{"compound": "RbI2Cl", "space_group": "No. 123", "method": "rev-vdW-DF2", "magnetization M [μ_B/atom]": 0.0}